Crystal  Symmetry  Method  Result
GeSbTe2I  P321  HSE06 hybrid DFT  computed direct band gap 1.09 eV
ordered BaTe0.5Se2.5  Pmmn  HSE06 hybrid DFT  computed direct band gap 1.96 eV; computed band gap including spin-orbit coupling 1.92 eV
rhombohedral BiAlO3  R3c  HSE06 hybrid DFT  computed direct band gap 4.14 eV; computed band gap including spin-orbit coupling 3.71 eV
ordered InSb0.5P0.5  I-42d  HSE06 hybrid DFT  computed direct band gap 0.76 eV; computed band gap including spin-orbit coupling 0.64 eV